Calculated properties

C38H30CuN4O4 [P-1] by r2SCAN+rVV10 => net magnetic moment 0.0 μB/atom